Computed values

formula & symmetry & case & theory & remark & result \\
\hline
tetragonal Ga2S2Se & I4_1md, tetragonal & Sn dopant on a Ga site, 1 in 12 & LDA & - & net spin magnetisation per cell 1 Bohr magnetons; maximum spin magnetic moment on a single atom 0.327 Bohr magnetons \\
TiV2Ir & Ama2 & - & PBEsol & - & V/N 13.8 Å³ per atom \\
rhombohedral K3Ag3Sb2 & R-3m, rhombohedral & neutral Ag vacancy, 32-atom cell & r²SCAN & - & calculated largest E_g near the Fermi energy 0.664 eV; calculated HOMO-LUMO gap 0.051 eV \\
InSe & - & slab model of the (001) surface, about 9 Å thick & LDA+SOC & - & DOS within ~0.2 eV of E_F 0.386 states/eV per atom \\
Mg4AgGa5 & P4/mmm & (101) surface, 6.0 Å film & BEEF-vdW & doubtful: the cells may differ in a second way, such as a distortion that only some of them made, so their differences needn't come from the stated change & electron work function 4.13 eV \\
orthorhombic ordered Hf0.25Zr0.75Bi & Pmmn, orthorhombic & Mg dopant on a Bi site (site 1 of 3), 1 in 16 & r²SCAN+rVV10 & - & substitutional energy 1.17 eV \\
hexagonal Pt3In2 & P6_3/mmc, hexagonal & Re dopant on a Pt site, 1 in 24 & HISS & - & DOS within ~0.4 eV of E_F 0.205 states/eV per atom \\
tetragonal Ti3Ni2Zn & P4/mmm, tetragonal & - & PBEsol & - & V/N 13.7 Å³ per atom \\
trigonal Hg3Zn5S5Se3 & P3m1, trigonal & neutral Hg vacancy (site 3 of 3), 48-atom cell & r²SCAN & - & calculated largest E_g near the Fermi energy 0.459 eV; calculated HOMO-LUMO gap 0.000 eV \\
orthorhombic SrCa2Zn2 & Cmmm, orthorhombic & - & PBEsol & - & calculated VBM–CBM gap 0.00 eV \\
In2GaAl3As6 & P1 & - & BEEF-vdW & - & calculated largest E_g near the Fermi energy 0.753 eV; calculated HOMO-LUMO gap 0.753 eV \\
rhombohedral ordered In0.375Al0.625P & R3m, rhombohedral & S dopant on a P site (site 1 of 8), 1 in 24 & r²SCAN+SOC & doubtful: it includes the strain energy of another functional's geometry & substitutional energy 0.36 eV \\
cubic SmTl & Pm-3m, cubic & - & PBEsol & - & formation energy per atom -0.47 eV atom⁻¹ \\
tetragonal ordered Mg0.5Zn0.5O & P4/nmm, tetragonal & (100) surface, 9.0 Å film & PBEsol & - & ionization energy 4.71 eV \\
tetragonal Zr2PtNi2 & P4/mbm, tetragonal & (100) surface, 10.3 Å film & HSE06 & - & calculated VBM–CBM gap 0.00 eV \\
rhombohedral RbTlBr3 & R-3, rhombohedral & neutral Tl vacancy (site 2 of 2), 40-atom cell, from the pure elements & vdW-DF2 & doubtful: it includes the strain energy of another functional's geometry & formation energy E_f 1.72 eV \\
monoclinic SnGe3SeTe3 & Pm, monoclinic & neutral Se antisite on the Te site (site 1 of 3), 32-atom cell & evGW@r²SCAN & - & calculated largest E_g near the Fermi energy 0.455 eV; calculated HOMO-LUMO gap 0.455 eV \\
tetragonal Au7GaSn2Sb2 & I4/mmm, tetragonal & neutral Sn antisite on the Au site (6-fold site), 24-atom cell & r²SCAN & - & DOS within ~0.4 eV of E_F 0.415 states/eV per atom \\
Nb3CN2 & Immm & (001) surface, 4.7 Å film & PBEsol & - & surface energy γ 2.25 J/m² \\
Mg2RuSn & P63/mmc & - & MACE-MPA-0 (machine-learned potential) & without LO-TO splitting & highest phonon wavenumber at q = 0 (without LO–TO splitting) 255 cm-1 \\
hexagonal Mg6CuGa2 & P-62m, hexagonal & - & mBEEF & - & DOS within ~0.4 eV of E_F 0.382 states/eV per atom \\
Rb2MgFeH6 & P-3m1 & (11-20) surface, 9.0 Å film & HSE06 & - & surface energy γ 0.34 J/m² \\
monoclinic Ag3AuSb4Te4 & Cm, monoclinic & - & r²SCAN & - & B_0 29 GPa \\
orthorhombic Pd4Au & Immm, orthorhombic & (001) surface, 20.8 Å film & r²SCAN & - & surface energy γ 1.86 J/m² \\
rhombohedral Ti2Ru3Sb2 & R3m, rhombohedral & Pb dopant on a Sb site (11-fold site), 1 in 14 & HSE06 & doubtful: it includes the strain energy of another functional's geometry & substitutional energy 1.79 eV \\
cubic Cs6OTe2 & Fm-3m, cubic & As dopant on a Te site, 25% As & r²SCAN+D3(BJ)-ATM & - & net spin magnetisation per cell 1 Bohr magnetons; maximum spin magnetic moment on a single atom 0.840 Bohr magnetons \\
rhombohedral Ca4IrO6 & R-3c, rhombohedral & - & PBEsol & - & calculated largest E_g near the Fermi energy 2.451 eV; calculated HOMO-LUMO gap 0.000 eV \\
CmAs & Fm-3m & (001) surface, 14.5 Å film & HSE06 & - & DOS within ~0.2 eV of E_F 0.065 states/eV per atom; spin polarization near the Fermi level 91.37 %; maximum spin magnetic moment on a single atom 6.816 Bohr magnetons \\
tetragonal ordered Ga0.5Al0.5Sb & I-42d, tetragonal & (110) surface, 4.3 Å film & LDA & - & calculated VBM–CBM gap 1.20 eV \\
trigonal Ni3Cu5In4 & P-3m1, trigonal & (10-10) surface, 3.7 Å film & PBEsol & - & electron work function 4.23 eV \\
tetragonal InBi & P4/nmm, tetragonal & (101) surface, 6.9 Å film & HSE12+SOC & doubtful: it includes the strain energy of another functional's geometry & surface energy γ 0.25 J/m² \\
tetragonal Ca2ScAg3 & P4/mmm, tetragonal & neutral Sc self-interstitial, 24-atom cell, from the pure elements & r²SCAN & - & formation energy E_f 2.78 eV \\